Computed values

According to MS2, an AlGaPAs(010) slab (Pmc2$_{1}$) (20.4 Å thick film) (remark: doubtful: it includes the strain energy of another functional's geometry) has a specific surface energy of 0.68 J m-2. According to rev-vdW-DF2, a silicon dopant on an aluminum site in Ga$_{2}$AlPAs$_{2}$ (I$\bar{4}$m2) (substitution level 1/5) (remark: doubtful: it includes the strain energy of another functional's geometry) has a substitution energy E$_{sub}$ of 1.92 eV. At the PBE level, a Li$_{6}$TeO$_{6}$(10$\bar{1}$1) slab (R$\bar{3}$) (10.0 Å thick film) shows a specific surface energy of 0.47 J m-2. According to HSE06+D3(BJ), a thin (110)-oriented layer of Ga-Bi compound GaBi (thickness of about 11 Å, with substitution of the outermost Bi by Sb) has an IP of 4.58 eV. At the rev-vdW-DF2 level, Br substituting for S (site 1 of 4) in Nb2WMoS8 (P-6m2) (1 in 24) (remark: doubtful) shows a DOS near E$_{F}$ (about ±0.4 eV) of 0.328 states/eV per atom. At the PBE+D3(BJ) level, SnGeSe$_{4}$ (P$\bar{3}$m1) (remark: doubtful) shows a DOS near E$_{F}$ (about ±0.4 eV) of 0.238 states/eV per atom. According to r2SCAN+rVV10, a TaAsP(110) slab (C2/m) (12.3 Å thick film) (remark: doubtful: it includes the strain energy of another functional's geometry) has a specific surface energy of 1.73 J m-2. According to WC, the (11-20) surface of MgCd2SeTe2 (P3m1) (6.8 Å film) has a CBM depth below vacuum of 3.63 eV. According to PBEsol, the (110) surface of In2Si2O7 (C2/m) (15.6 Å film) has a CBM depth below vacuum of 5.02 eV. According to PBEsol, the (11-20) surface of Cd5S4Te (R3m) (8.4 Å film) has a CBM depth below vacuum of 4.25 eV. At the LDA level, W substituting for Mo in a sheet of MoTe2 (1 in 12) shows a CBM depth below vacuum of 3.93 eV. According to LDA, a two-dimensional (2D) nanosheet of Sn$_{2}$Ge$_{2}$SeTe$_{3}$ (Pm) (1 ML) has a computed direct gap E$_{g}$,dir of 0.323 eV.